{"formula": "amorphous SiO2 with 4.1 OH groups/nm²", "case": "surface O atom (bonded to Si, and to Si of the adsorbate; 0.5 Å below the adsorbate-free surface's top heavy atom) beside reacted SiH3(NiPr2) (split into C6H16NSi (on O) and H (on Si)), adsorbate coverage of 0.69 per nm²", "xc": "r²SCAN ΔSCF on r²SCAN+rVV10 geometries", "remark": "its lab check passed, but had no case like this; one small patch, and a learned potential made the glass; the surface is metastable, as it has a lower form; other products may be lower", "O 1s binding energy (referenced to the vacuum level of the adsorbate-free surface, calibrated to one measured line) [eV]": 538.14, "ΔE_B(O 1s) relative to the substrate line [eV]": -0.07, "O 1s initial-state shift vs. the substrate line [eV]": 0.05, "ΔBE_final(O 1s) vs. substrate peak [eV]": -0.12}
{"formula": "clean (-111)-oriented monoclinic HfO2 surface", "case": "O atom (bonded to C, and to Hf of the surface) of intact adsorbed hexafluoroacetylacetone (enol), adsorbate coverage of 0.76 per nm²", "xc": "r²SCAN ΔSCF on r²SCAN+rVV10 geometries", "remark": "its lab check passed, but had no case like this; at best metastable, as a reacted form is lower", "O 1s binding energy (referenced to the vacuum level of the adsorbate-free surface, calibrated to one measured line) [eV]": 536.86, "ΔE_B(O 1s) relative to the substrate line [eV]": 1.37, "O 1s initial-state shift vs. the substrate line [eV]": 0.50, "ΔBE_final(O 1s) vs. substrate peak [eV]": 0.87}
{"formula": "hydroxylated α-Al2O3(0001), with 15.3 bridging OH per nm²", "case": "surface O atom (bonded to H and 2 Al, and to Ga of the adsorbate; donating an H bond to O; 0.2 Å above the adsorbate-free surface's top heavy atom) beside the adsorbed product of the step O-H* + GaEt3 → O-GaEt2* + C2H6, coverage 0.73 per nm²", "xc": "r²SCAN ΔSCF on r²SCAN+rVV10 geometries", "remark": "its lab check passed, but had no case like this; the product may have lower forms", "O 1s binding energy (referenced to the vacuum level of the adsorbate-free surface, calibrated to one measured line) [eV]": 536.14, "ΔE_B(O 1s) relative to the substrate line [eV]": 1.90, "O 1s initial-state shift vs. the substrate line [eV]": 1.51, "ΔBE_final(O 1s) vs. substrate peak [eV]": 0.39}